magnesium indium aluminum oxide Mg2InAl3O8 [No. 166], -1.5% biaxial strain in the (10-10) plane
functional: SevenNet-l3i5 (machine-learned potential)
total energy per atom referenced to zero strain: 4.975 meV per atom
⟨σ∥⟩ (tension positive): -5.053 GPa